First-principles data

At the AM05 level, Tl4Ag [Im-3m] (under 2 GPa) (remark: doubtful) shows a density of states within about 0.2 eV of the Fermi level of 0.435 states/eV per atom.
At the PBEsol level, γ-Cu3Sn [Fm-3m] shows a density of 9.261 g/cm³, a mean distance to the nearest neighbour of 2.621 Å, a lattice constant a of 6.054 Å and a shortest distance from Sn to another atom of 2.621 Å. When it is measured, a = 6.11 Å (γ, cF16). When Cu3Sn (phase not stated) is measured, the density is 8.9 g/cm³ (298 K).
At the PET-OMat-S (machine-learned potential) level, Ni3Co4Mn [P-4m2] shows a bulk modulus of 169 GPa.
According to WC, SnGe2Si3N8 [C2] (biaxially strained by -2% in the (001) plane) has a mean electron effective mass of 0.37 m_e.
According to PBE, Bi2GaScO6 [R3] (+1.6% axial strain in the [11-20] direction) has a calculated band gap of 3.0 eV.
According to PBE, ordered GaSb0.25As0.75 [R3m] has a volume of 25 Å³/atom.
At the LDA level, WReS3Se [P3m1] shows a density of states at the Fermi level of 0.507 states/eV per atom and a largest spin moment on one atom of 0.341 μB.
At the PBEsol level, WSiC2 [P3m1] (under 4 GPa) shows a lattice constant a of 3.079 Å, a lattice constant c of 21.95 Å, a density of 8.698 g/cm³, a mean distance to the nearest neighbour of 1.930 Å, a shortest distance from Si to its first shell of neighbours of 1.876 Å and a longest distance from Si to its first shell of neighbours of 1.899 Å.
At the PET-OMat-S (machine-learned potential) level, TiTa2Nb2N5 [R3m] shows a volume of 11 Å³/atom.
At the LDA level, ordered Ge0.4Si0.6 [R-3m] shows a calculated smallest direct gap of 1.059 eV.
According to PBEsol, SiGeN2O [P21] has a calculated band gap of 3.8 eV.
According to PBEsol, TlBiSe2 [R-3m] (+2.4% biaxial strain in the (0001) plane) has a lattice constant a of 4.342 Å, a lattice constant c of 21.56 Å, a density of 8.085 g/cm³, a mean distance to the nearest neighbour of 3.031 Å, a shortest distance from Tl to its first shell of neighbours of 3.204 Å and a longest distance from Tl to its first shell of neighbours of 3.204 Å. In the lab, unstrained TlBiSe2 (rhombohedral, R-3m) shows a = 4.24, c = 22.33 Å.
According to PET-OMAD-S (machine-learned potential), Al3Ga3InSb7 [Cm] has an elastic Debye temperature of 243.1 K.
According to r2SCAN, Sn3Ag5Au4 [P3m1] has a density of states within about 0.4 eV of the Fermi level of 0.234 states/eV per atom.
According to PBEsol, ordered Mg0.6Zn0.4O [C2/m] (+3% strain along [001], no Poisson relaxation) (remark: doubtful) has a hole mass (harmonic mean over directions) of 0.985 m_e.
According to PBE, GaInAl2O6 [R3] (biaxially strained by -2% in the (0001) plane) has a strain normal to the (0001) plane of 1.308 %.